formula & symmetry & functional & remark & Debye characteristic temperature from elastic data [K] \\
\hline
ordered MnGaAl$_{0.5}$In$_{0.5}$ & Amm2 & r2SCAN & doubtful & 338.3 \\